Calculated properties

compound; space group; functional; mean interatomic distance between rhodium and its 8 nearest neighbouring atoms [Å]
NiRh3Al6; Amm2; r2SCAN meta-GGA; 2.580